| Compound | Symmetry | Functional | Result |
|---|---|---|---|
| RbTlCuCl5 | C2/c | r²SCAN+rVV10 | V/N 28 Å^3/atom |
| TiNi4Cu | F-43m | r²SCAN | unscreened Drude ħω_p 3.82 eV; lowest bulk plasmon energy 9.83 eV; localized surface plasmon resonance quality factor −ε_1/ε_2 at 633 nm 0.45; solar absorptance α_s (opaque) 33 %; luminous transmittance T_lum for a 10 nm thin film 19 %; mean imaginary dielectric constant ε₂ due to interband transitions at wavelengths of 800 to 2500 nm 68 |